We ran LAK with a full core hole on r²SCAN geometries on an O atom (neighbours Ga at 1.91 Å (which has 5 O), In at 2.03 Å (5 O), In at 2.15 Å (7 O), In at 2.51 Å (6 O)) in low-density non-crystalline InGaZnO₄ (mass density 5.24 g/cm³) (pristine, quenched model 2, 1 eV broadening, energies calibrated against the measured ZnO peak) (remark: such values missed their lab check; a learned potential made the glass) and found that its onset of the O K-edge absorption (where the cross-section reaches 0.25 Mb) is 531.24 eV, its centroid of the O K-edge absorption (over 528 to 548 eV) is 538.64 eV, its peak energy of the O K-edge absorption (1st of 3 peaks) is 534.3 eV, its peak energy of the O K-edge absorption (2nd of 3 peaks) is 540.8 eV and its peak energy of the O K-edge absorption (3rd of 3 peaks) is 544.5 eV. When an O atom (neighbours In at 2.05 Å (which has 5 O), In at 2.12 Å (5 O), In at 2.13 Å (6 O)) in amorphous In-Ga-Zn oxide (In:Ga:Zn = 2:1:1) (defect-free, quenched sample 6, 1 eV broadening, energy scale calibrated to ZnO's measured peak) is calculated with r²SCAN with a full core hole (remark: such values missed their lab check; a learned potential made the glass), the onset of the O K-edge absorption (where the cross-section reaches 0.25 Mb) is 531.35 eV, the centroid of the O K-edge absorption (over 528 to 548 eV) is 538.17 eV, the peak energy of the O K-edge absorption (1st of 4 peaks) is 532.7 eV, the peak energy of the O K-edge absorption (2nd of 4 peaks) is 537.3 eV, the peak energy of the O K-edge absorption (3rd of 4 peaks) is 540.3 eV and the peak energy of the O K-edge absorption (4th of 4 peaks) is 544.6 eV. When an O atom (neighbours Zn at 1.93 Å (which has 4 O), Zn at 2.11 Å (4 O), In at 2.18 Å (5 O), In at 2.33 Å (5 O); 2.49 Å from the defect) at an O vacancy (charge +2; the missing O was bonded to 1 In and 3 Zn; nearest metals Zn at 2.2 Å, In at 2.3 Å, Zn at 2.5 Å, Zn at 2.5 Å and Zn at 3.4 Å) in non-crystalline In–Ga–Zn oxide with [In]:[Ga]:[Zn] = 3:1:2 (broadened by 1 eV, energy scale aligned to the experimental peak of ZnO) is calculated with r²SCAN with a full core hole (remark: such values missed their lab check; a learned potential made the glass), the onset of the O K-edge absorption (where the cross-section reaches 0.25 Mb) is 531.25 eV, the centroid of the O K-edge absorption (over 528 to 548 eV) is 538.33 eV, the peak energy of the O K-edge absorption (1st of 5 peaks) is 532.4 eV, the peak energy of the O K-edge absorption (2nd of 5 peaks) is 533.8 eV, the peak energy of the O K-edge absorption (3rd of 5 peaks) is 535.4 eV and the peak energy of the O K-edge absorption (4th of 5 peaks) is 539.4 eV. When an O atom (neighbours Ga at 1.82 Å (which has 4 O), In at 2.12 Å (6 O), In at 2.20 Å (6 O)) in a-In-Ga-O (cation ratio In:Ga = 1:5) (pristine, quenched model 7, 1 eV broadening, energies calibrated against the measured ZnO peak) is calculated with r²SCAN with a full core hole (remark: such values missed their lab check; a learned potential made the glass), the onset of the O K-edge absorption (where the cross-section reaches 0.25 Mb) is 531.93 eV, the centroid of the O K-edge absorption (over 528 to 548 eV) is 538.60 eV, the peak energy of the O K-edge absorption (1st of 4 peaks) is 533.6 eV, the peak energy of the O K-edge absorption (2nd of 4 peaks) is 536.4 eV, the peak energy of the O K-edge absorption (3rd of 4 peaks) is 539.1 eV and the peak energy of the O K-edge absorption (4th of 4 peaks) is 544.5 eV. When an O atom (neighbours Zn at 1.93 Å (which has 5 O), In at 2.13 Å (5 O), In at 2.23 Å (6 O), In at 2.61 Å (6 O)) in non-crystalline In–Ga–Zn oxide with [In]:[Ga]:[Zn] = 2:2:1 (pristine, quenched model 8, 1 eV broadening, energies calibrated against the measured ZnO peak) is calculated with r²SCAN with a full core hole (remark: such values missed their lab check; a learned potential made the glass), the onset of the O K-edge absorption (where the cross-section reaches 0.25 Mb) is 531.21 eV, the centroid of the O K-edge absorption (over 528 to 548 eV) is 538.46 eV, the peak energy of the O K-edge absorption (1st of 5 peaks) is 532.5 eV, the peak energy of the O K-edge absorption (2nd of 5 peaks) is 534.3 eV, the peak energy of the O K-edge absorption (3rd of 5 peaks) is 538.0 eV and the peak energy of the O K-edge absorption (4th of 5 peaks) is 543.1 eV. When an O atom (neighbours In at 2.04 Å (which has 5 O), In at 2.11 Å (5 O), In at 2.14 Å (5 O); 2.62 Å from the defect) at an O vacancy (charge +2; the missing O was bonded to 4 In; nearest metals In at 2.1 Å, In at 2.4 Å, In at 2.4 Å, In at 2.7 Å and In at 3.6 Å) in non-crystalline In–Ga–Zn oxide with [In]:[Ga]:[Zn] = 10:1:1 (broadened by 1 eV, energy scale aligned to the experimental peak of ZnO) is calculated with r²SCAN with half a core hole (remark: such values missed their lab check; a learned potential made the glass), the onset of the O K-edge absorption (where the cross-section reaches 0.25 Mb) is 530.94 eV, the centroid of the O K-edge absorption (over 528 to 548 eV) is 538.39 eV, the peak energy of the O K-edge absorption (1st of 4 peaks) is 533.8 eV, the peak energy of the O K-edge absorption (2nd of 4 peaks) is 536.4 eV, the peak energy of the O K-edge absorption (3rd of 4 peaks) is 538.9 eV and the peak energy of the O K-edge absorption (4th of 4 peaks) is 543.1 eV. When an O atom (neighbours Ga at 1.79 Å (which has 4 O), Ga at 1.95 Å (5 O), Zn at 1.97 Å (4 O)) in non-crystalline In–Ga–Zn oxide with [In]:[Ga]:[Zn] = 1:4:1 (pristine, quenched model 6, 1 eV broadening, energies calibrated against the measured ZnO peak) is calculated with r²SCAN with half a core hole (remark: such values missed their lab check; a learned potential made the glass), the onset of the O K-edge absorption (where the cross-section reaches 0.25 Mb) is 532.48 eV, the centroid of the O K-edge absorption (over 528 to 548 eV) is 539.31 eV, the peak energy of the O K-edge absorption (1st of 4 peaks) is 535.1 eV, the peak energy of the O K-edge absorption (2nd of 4 peaks) is 536.9 eV, the peak energy of the O K-edge absorption (3rd of 4 peaks) is 539.5 eV and the peak energy of the O K-edge absorption (4th of 4 peaks) is 542.2 eV. When an O atom (of a hydroxyl; neighbours Zn at 1.99 Å (which has 4 O), Zn at 2.00 Å (4 O), Zn at 2.15 Å (4 O); H at 0.987 Å; 0.99 Å from the defect) at interstitial H (charge +1; as a hydroxyl; nearest metals Zn at 2.3 Å, Zn at 2.5 Å, Zn at 2.5 Å, In at 2.6 Å and Zn at 2.7 Å) in a-In-Zn-O (cation ratio In:Zn = 1:2) (broadened by 1 eV, energy scale aligned to the experimental peak of ZnO) is calculated with LAK with a full core hole on r²SCAN geometries (remark: such values missed their lab check; a learned potential made the glass), the onset of the O K-edge absorption (where the cross-section reaches 0.25 Mb) is 533.73 eV, the centroid of the O K-edge absorption (over 528 to 548 eV) is 539.72 eV, the peak energy of the O K-edge absorption (1st of 4 peaks) is 535.8 eV, the peak energy of the O K-edge absorption (2nd of 4 peaks) is 539.6 eV, the peak energy of the O K-edge absorption (3rd of 4 peaks) is 543.9 eV and the peak energy of the O K-edge absorption (4th of 4 peaks) is 546.1 eV. We ran r²SCAN with a full core hole on an O atom (neighbours Zn at 1.97 Å (which has 4 O), Zn at 2.02 Å (4 O), Zn at 2.02 Å (4 O), In at 2.14 Å (5 O)) in a-In-Zn-O (cation ratio In:Zn = 1:5) (pristine, quenched model 4, 1 eV broadening, energies calibrated against the measured ZnO peak) (remark: such values missed their lab check; a learned potential made the glass) and found that its onset of the O K-edge absorption (where the cross-section reaches 0.25 Mb) is 531.60 eV, its centroid of the O K-edge absorption (over 528 to 548 eV) is 538.57 eV, its peak energy of the O K-edge absorption (1st of 3 peaks) is 533.5 eV, its peak energy of the O K-edge absorption (2nd of 3 peaks) is 536.9 eV and its peak energy of the O K-edge absorption (3rd of 3 peaks) is 541.1 eV. When an O atom (neighbours Ga at 1.87 Å (which has 4 O), Ga at 1.87 Å (4 O), Zn at 1.92 Å (4 O)) in non-crystalline In–Ga–Zn oxide with [In]:[Ga]:[Zn] = 1:1:2 (lower-energy rearrangement of defect-free quenched sample 7, with a broadening of 1 eV, photon energies calibrated to the peak measured for ZnO) is calculated with r²SCAN with half a core hole (remark: such values missed their lab check; a learned potential made the glass), the onset of the O K-edge absorption (where the cross-section reaches 0.25 Mb) is 532.50 eV, the centroid of the O K-edge absorption (over 528 to 548 eV) is 539.03 eV and the peak energy of the O K-edge absorption (the only peak) is 537.3 eV. When an O atom (neighbours Ga at 1.85 Å (which has 5 O), Ga at 1.86 Å (5 O), Zn at 1.99 Å (4 O)) in a-Ga-Zn-O (cation ratio Ga:Zn = 5:1) (pristine, quenched model 1, 1 eV broadening, energies calibrated against the measured ZnO peak) is calculated with LAK with a full core hole on r²SCAN geometries (remark: such values missed their lab check; a learned potential made the glass), the onset of the O K-edge absorption (where the cross-section reaches 0.25 Mb) is 532.46 eV, the centroid of the O K-edge absorption (over 528 to 548 eV) is 538.99 eV, the peak energy of the O K-edge absorption (1st of 4 peaks) is 535.0 eV, the peak energy of the O K-edge absorption (2nd of 4 peaks) is 537.8 eV, the peak energy of the O K-edge absorption (3rd of 4 peaks) is 539.3 eV and the peak energy of the O K-edge absorption (4th of 4 peaks) is 544.2 eV. When an O atom (of a hydroxyl; neighbours Ga at 1.92 Å (which has 4 O), In at 2.13 Å (6 O); H at 0.976 Å; 0.98 Å from the defect) at interstitial H (charge +1; as a hydroxyl; nearest metals Ga at 2.5 Å, In at 2.6 Å, Ga at 2.7 Å, Ga at 2.8 Å and In at 3.2 Å) in amorphous In-Ga oxide (In:Ga = 1:2) (1 eV broadening, energy scale calibrated to ZnO's measured peak) is calculated with LAK with a full core hole on r²SCAN geometries (remark: such values missed their lab check; a learned potential made the glass), the onset of the O K-edge absorption (where the cross-section reaches 0.25 Mb) is 533.76 eV, the centroid of the O K-edge absorption (over 528 to 548 eV) is 539.49 eV, the peak energy of the O K-edge absorption (1st of 2 peaks) is 538.0 eV and the peak energy of the O K-edge absorption (2nd of 2 peaks) is 544.5 eV. When an O atom (neighbours Ga at 1.88 Å (which has 4 O), Ga at 1.91 Å (4 O), Zn at 1.93 Å (3 O); 2.98 Å from the defect) at an O vacancy (charge +2; the missing O was bonded to 2 Ga and 1 Zn; nearest metals Zn at 2.6 Å, Zn at 3.0 Å, Ga at 3.1 Å, Ga at 3.2 Å and Ga at 3.6 Å) in a-Ga-Zn-O (cation ratio Ga:Zn = 2:1) (broadened by 1 eV, energy scale aligned to the experimental peak of ZnO) is calculated with LAK with a full core hole on r²SCAN geometries (remark: such values missed their lab check; a learned potential made the glass), the onset of the O K-edge absorption (where the cross-section reaches 0.25 Mb) is 532.54 eV, the centroid of the O K-edge absorption (over 528 to 548 eV) is 538.40 eV, the peak energy of the O K-edge absorption (1st of 3 peaks) is 533.6 eV, the peak energy of the O K-edge absorption (2nd of 3 peaks) is 537.4 eV and the peak energy of the O K-edge absorption (3rd of 3 peaks) is 542.2 eV. When an O atom (neighbours Ga at 1.81 Å (which has 4 O), In at 2.10 Å (5 O), In at 2.16 Å (6 O)) in non-crystalline In–Ga–Zn oxide with [In]:[Ga]:[Zn] = 5:1:3 (pristine, quenched model 5, 1 eV broadening, energies calibrated against the measured ZnO peak) is calculated with LAK with a full core hole on r²SCAN geometries (remark: such values missed their lab check; a learned potential made the glass), the onset of the O K-edge absorption (where the cross-section reaches 0.25 Mb) is 531.88 eV, the centroid of the O K-edge absorption (over 528 to 548 eV) is 538.67 eV, the peak energy of the O K-edge absorption (1st of 3 peaks) is 533.6 eV, the peak energy of the O K-edge absorption (2nd of 3 peaks) is 537.8 eV and the peak energy of the O K-edge absorption (3rd of 3 peaks) is 545.6 eV. When an O atom (neighbours Ga at 1.87 Å (which has 4 O), Zn at 1.89 Å (4 O), In at 2.15 Å (6 O), In at 2.20 Å (6 O); 3.97 Å from the defect) at an O vacancy (charge 0; the missing O was bonded to 1 In and 2 Ga; nearest metals In at 1.3 Å, Ga at 1.8 Å, Ga at 2.4 Å, In at 3.3 Å and Zn at 3.5 Å) in non-crystalline In–Ga–Zn oxide with [In]:[Ga]:[Zn] = 2:3:1 (broadened by 1 eV, energy scale aligned to the experimental peak of ZnO) is calculated with LAK with a full core hole on r²SCAN geometries (remark: such values missed their lab check; a learned potential made the glass), the onset of the O K-edge absorption (where the cross-section reaches 0.25 Mb) is 532.77 eV, the centroid of the O K-edge absorption (over 528 to 548 eV) is 538.95 eV, the peak energy of the O K-edge absorption (1st of 2 peaks) is 536.4 eV and the peak energy of the O K-edge absorption (2nd of 2 peaks) is 539.6 eV. When an O atom (neighbours Zn at 1.90 Å (which has 4 O), Zn at 2.01 Å (4 O), Zn at 2.02 Å (4 O), In at 2.08 Å (5 O); 2.39 Å from the defect) at an O vacancy (charge +2; the missing O was bonded to 2 In and 2 Zn; nearest metals Zn at 2.1 Å, Zn at 2.5 Å, In at 2.5 Å, Zn at 2.9 Å and In at 2.9 Å) in a-In-Zn-O (cation ratio In:Zn = 1:3) (broadened by 1 eV, energy scale aligned to the experimental peak of ZnO) is calculated with LAK with a full core hole on r²SCAN geometries (remark: such values missed their lab check; a learned potential made the glass; includes a lasting rearrangement of the glass), the onset of the O K-edge absorption (where the cross-section reaches 0.25 Mb) is 531.78 eV, the centroid of the O K-edge absorption (over 528 to 548 eV) is 538.71 eV, the peak energy of the O K-edge absorption (1st of 3 peaks) is 533.1 eV, the peak energy of the O K-edge absorption (2nd of 3 peaks) is 538.0 eV and the peak energy of the O K-edge absorption (3rd of 3 peaks) is 543.3 eV. We ran LAK with a full core hole on r²SCAN geometries on an O atom (neighbours Ga at 1.92 Å (which has 5 O), In at 2.09 Å (5 O), In at 2.18 Å (6 O)) in a-In-Ga-O (cation ratio In:Ga = 2:1) (pristine, quenched model 4, 1 eV broadening, energies calibrated against the measured ZnO peak) (remark: such values missed their lab check; a learned potential made the glass) and found that its onset of the O K-edge absorption (where the cross-section reaches 0.25 Mb) is 531.39 eV, its centroid of the O K-edge absorption (over 528 to 548 eV) is 538.28 eV, its peak energy of the O K-edge absorption (1st of 2 peaks) is 534.1 eV and its peak energy of the O K-edge absorption (2nd of 2 peaks) is 538.8 eV. We ran r²SCAN with a full core hole on an O atom (neighbours Ga at 1.84 Å (which has 4 O), Ga at 1.86 Å (4 O), Ga at 1.94 Å (3 O); 3.18 Å from the defect) at an O vacancy (charge 0; the missing O was bonded to 2 Ga and 1 Zn; nearest metals Zn at 1.6 Å, Ga at 1.6 Å, Ga at 2.7 Å, Zn at 3.7 Å and Ga at 3.7 Å) in amorphous Ga-Zn oxide (Ga:Zn = 1:1) (1 eV broadening, energy scale calibrated to ZnO's measured peak) (remark: such values missed their lab check; a learned potential made the glass) and found that its onset of the O K-edge absorption (where the cross-section reaches 0.25 Mb) is 532.96 eV, its centroid of the O K-edge absorption (over 528 to 548 eV) is 539.02 eV, its peak energy of the O K-edge absorption (1st of 3 peaks) is 535.2 eV, its peak energy of the O K-edge absorption (2nd of 3 peaks) is 537.7 eV and its peak energy of the O K-edge absorption (3rd of 3 peaks) is 545.6 eV. We ran r²SCAN with half a core hole on an O atom (neighbours In at 2.11 Å (which has 6 O), In at 2.16 Å (6 O), Zn at 2.27 Å (5 O), In at 2.32 Å (6 O)) in non-crystalline In–Ga–Zn oxide with [In]:[Ga]:[Zn] = 3:2:1 (pristine, quenched model 3, 1 eV broadening, energies calibrated against the measured ZnO peak) (remark: such values missed their lab check; a learned potential made the glass) and found that its onset of the O K-edge absorption (where the cross-section reaches 0.25 Mb) is 531.16 eV, its centroid of the O K-edge absorption (over 528 to 548 eV) is 538.06 eV, its peak energy of the O K-edge absorption (1st of 3 peaks) is 533.1 eV, its peak energy of the O K-edge absorption (2nd of 3 peaks) is 540.3 eV and its peak energy of the O K-edge absorption (3rd of 3 peaks) is 546.7 eV. When an O atom (neighbours Zn at 1.95 Å (which has 4 O), Zn at 2.00 Å (4 O), Zn at 2.01 Å (4 O), Zn at 2.02 Å (4 O)) in a-Ga-Zn-O (cation ratio Ga:Zn = 1:5) (pristine, quenched model 3, 1 eV broadening, energies calibrated against the measured ZnO peak) is calculated with LAK with a full core hole on r²SCAN geometries (remark: such values missed their lab check; a learned potential made the glass), the onset of the O K-edge absorption (where the cross-section reaches 0.25 Mb) is 531.96 eV, the centroid of the O K-edge absorption (over 528 to 548 eV) is 538.66 eV, the peak energy of the O K-edge absorption (1st of 4 peaks) is 534.5 eV, the peak energy of the O K-edge absorption (2nd of 4 peaks) is 536.9 eV, the peak energy of the O K-edge absorption (3rd of 4 peaks) is 543.0 eV and the peak energy of the O K-edge absorption (4th of 4 peaks) is 544.6 eV. We ran r²SCAN with a full core hole on an O atom (neighbours Zn at 2.03 Å (which has 4 O), In at 2.18 Å (4 O), In at 2.42 Å (5 O), In at 2.42 Å (6 O); 2.07 Å from the defect) at an O vacancy (charge +2; the missing O was bonded to 1 In and 2 Zn; nearest metals Zn at 2.0 Å, Zn at 2.1 Å, In at 2.2 Å, Zn at 3.4 Å and Zn at 3.6 Å) in a-In-Zn-O (cation ratio In:Zn = 1:1) (broadened by 1 eV, energy scale aligned to the experimental peak of ZnO) (remark: such values missed their lab check; a learned potential made the glass) and found that its onset of the O K-edge absorption (where the cross-section reaches 0.25 Mb) is 530.22 eV, its centroid of the O K-edge absorption (over 528 to 548 eV) is 537.74 eV, its peak energy of the O K-edge absorption (1st of 2 peaks) is 532.9 eV and its peak energy of the O K-edge absorption (2nd of 2 peaks) is 538.3 eV. We ran r²SCAN with a full core hole on an O atom (of a hydroxyl; neighbours Zn at 1.96 Å (which has 4 O), Zn at 2.02 Å (4 O), Zn at 2.27 Å (4 O); H at 0.990 Å; 0.99 Å from the defect) at interstitial H (charge +1; as a hydroxyl; nearest metals Zn at 2.3 Å, Zn at 2.5 Å, Ga at 2.6 Å, Zn at 2.8 Å and Ga at 2.9 Å) in amorphous Ga-Zn oxide (Ga:Zn = 1:2) (1 eV broadening, energy scale calibrated to ZnO's measured peak) (remark: such values missed their lab check; a learned potential made the glass; includes a lasting rearrangement of the glass) and found that its onset of the O K-edge absorption (where the cross-section reaches 0.25 Mb) is 533.54 eV, its centroid of the O K-edge absorption (over 528 to 548 eV) is 539.42 eV and its peak energy of the O K-edge absorption (the only peak) is 539.3 eV. When an O atom (neighbours Ga at 1.81 Å (which has 4 O), Ga at 1.89 Å (5 O), Ga at 2.19 Å (5 O)) in amorphous form of Ga₂O₃ (pristine, quenched model 6, 1 eV broadening, energies calibrated against the measured ZnO peak) is calculated with r²SCAN with half a core hole (remark: such values missed their lab check; a learned potential made the glass), the onset of the O K-edge absorption (where the cross-section reaches 0.25 Mb) is 531.91 eV, the centroid of the O K-edge absorption (over 528 to 548 eV) is 539.31 eV, the peak energy of the O K-edge absorption (1st of 3 peaks) is 534.1 eV, the peak energy of the O K-edge absorption (2nd of 3 peaks) is 538.6 eV and the peak energy of the O K-edge absorption (3rd of 3 peaks) is 541.6 eV. When an O atom (neighbours In at 2.14 Å (which has 6 O), In at 2.14 Å (6 O), In at 2.16 Å (6 O), In at 2.26 Å (6 O)) in a-In-Zn-O (cation ratio In:Zn = 2:1) (pristine, quenched model 8, 1 eV broadening, energies calibrated against the measured ZnO peak) is calculated with LAK with a full core hole on r²SCAN geometries (remark: such values missed their lab check; a learned potential made the glass), the onset of the O K-edge absorption (where the cross-section reaches 0.25 Mb) is 531.66 eV, the centroid of the O K-edge absorption (over 528 to 548 eV) is 538.27 eV, the peak energy of the O K-edge absorption (1st of 2 peaks) is 533.3 eV and the peak energy of the O K-edge absorption (2nd of 2 peaks) is 539.0 eV. When an O atom (of a hydroxyl; neighbours In at 2.27 Å (which has 5 O), In at 2.28 Å (5 O), In at 2.29 Å (6 O); H at 0.967 Å; 0.97 Å from the defect) at interstitial H (charge +1; as a hydroxyl; nearest metals In at 2.5 Å, Ga at 2.6 Å, In at 2.7 Å, In at 2.7 Å and In at 2.7 Å) in non-crystalline In–Ga–Zn oxide with [In]:[Ga]:[Zn] = 3:1:1 (broadened by 1 eV, energy scale aligned to the experimental peak of ZnO) is calculated with r²SCAN with a full core hole (remark: such values missed their lab check; a learned potential made the glass), the onset of the O K-edge absorption (where the cross-section reaches 0.25 Mb) is 532.99 eV, the centroid of the O K-edge absorption (over 528 to 548 eV) is 539.24 eV, the peak energy of the O K-edge absorption (1st of 3 peaks) is 534.8 eV, the peak energy of the O K-edge absorption (2nd of 3 peaks) is 538.8 eV and the peak energy of the O K-edge absorption (3rd of 3 peaks) is 542.7 eV. We ran LAK with a full core hole on r²SCAN geometries on an O atom (neighbours Ga at 1.84 Å (which has 4 O), Ga at 1.88 Å (3 O), In at 2.17 Å (6 O); 2.49 Å from the defect) at an O vacancy (charge 0; the missing O was bonded to 1 In and 2 Ga; nearest metals Ga at 1.5 Å, In at 1.6 Å, Ga at 2.6 Å, Ga at 3.3 Å and In at 3.4 Å) in a-In-Ga-O (cation ratio In:Ga = 1:1) (broadened by 1 eV, energy scale aligned to the experimental peak of ZnO) (remark: such values missed their lab check; a learned potential made the glass) and found that its onset of the O K-edge absorption (where the cross-section reaches 0.25 Mb) is 532.18 eV, its centroid of the O K-edge absorption (over 528 to 548 eV) is 538.78 eV, its peak energy of the O K-edge absorption (1st of 2 peaks) is 534.3 eV and its peak energy of the O K-edge absorption (2nd of 2 peaks) is 539.3 eV. When the O atom (of those within 4 Å) whose 1s level changes most at an O vacancy (charge +2) in non-crystalline In–Ga–Zn oxide with [In]:[Ga]:[Zn] = 2:1:3 is calculated with r²SCAN with a full core hole (remark: such values missed their lab check; a learned potential made the glass; some sites include a lasting rearrangement of the glass), the onset of the O K-edge absorption (where the cross-section reaches 0.25 Mb, with 1 eV broadening, calibrated to ZnO's measured peak, mean over the 7 sites where it's bonded to 1 In and 3 Zn) is 531.60 eV, the centroid of the O K-edge absorption (over 528 to 548 eV, with 1 eV broadening, calibrated to ZnO's measured peak, mean over 30 sites) is 538.46 eV, the centroid of the O K-edge absorption (over 528 to 548 eV, with 1 eV broadening, calibrated to ZnO's measured peak, lowest of 30 sites) is 537.88 eV, the centroid of the O K-edge absorption (over 528 to 548 eV, with 1 eV broadening, calibrated to ZnO's measured peak, highest of 30 sites) is 539.00 eV, the scatter (1σ) of the centroid of the O K-edge absorption (over 30 sites) is 0.26 eV and the centroid of the O K-edge absorption (over 528 to 548 eV, with 1 eV broadening, calibrated to ZnO's measured peak, mean over the 3 sites where it's bonded to 3 In and 1 Zn) is 538.25 eV. When an O atom (of a hydroxyl; neighbours In at 2.17 Å (which has 6 O), In at 2.21 Å (5 O), In at 2.38 Å (6 O); H at 0.971 Å; 0.97 Å from the defect) at interstitial H (charge +1; as a hydroxyl; nearest metals In at 2.7 Å, In at 2.7 Å, In at 2.7 Å, In at 3.2 Å and In at 3.8 Å) in amorphous In2O3 (1 eV broadening, energy scale calibrated to ZnO's measured peak) is calculated with r²SCAN with a full core hole (remark: such values missed their lab check; a learned potential made the glass; the structure isn't a minimum in HSE06), the onset of the O K-edge absorption (where the cross-section reaches 0.25 Mb) is 533.64 eV, the centroid of the O K-edge absorption (over 528 to 548 eV) is 539.28 eV, the peak energy of the O K-edge absorption (1st of 3 peaks) is 535.7 eV, the peak energy of the O K-edge absorption (2nd of 3 peaks) is 539.3 eV and the peak energy of the O K-edge absorption (3rd of 3 peaks) is 544.4 eV. We ran r²SCAN with a full core hole on an O atom (neighbours Zn at 1.95 Å (which has 4 O), Ga at 1.96 Å (3 O), Zn at 1.98 Å (4 O), In at 2.21 Å (5 O); 3.21 Å from the defect) at an O vacancy (charge 0; the missing O was bonded to 1 Ga and 2 Zn; nearest metals Zn at 1.3 Å, Ga at 1.6 Å, Ga at 2.8 Å, Zn at 2.9 Å and Zn at 3.4 Å) in non-crystalline In–Ga–Zn oxide with [In]:[Ga]:[Zn] = 1:3:6 (broadened by 1 eV, energy scale aligned to the experimental peak of ZnO) (remark: such values missed their lab check; a learned potential made the glass) and found that its onset of the O K-edge absorption (where the cross-section reaches 0.25 Mb) is 532.24 eV, its centroid of the O K-edge absorption (over 528 to 548 eV) is 538.55 eV, its peak energy of the O K-edge absorption (1st of 2 peaks) is 535.8 eV and its peak energy of the O K-edge absorption (2nd of 2 peaks) is 537.5 eV.